| Crystal | Case | Theory | Remark | QCC C_Q for Zn-67 [MHz] |
|---|---|---|---|---|
| InGaZnO4 in a low-density amorphous state at 5.53 g/cm³ | Zn atom (bonded to 4 O at 1.89 to 2.02 Å), quenched structure 7, no defects | r2SCAN with semicore states | such values missed their lab check; a learned potential made the glass | 32.4 |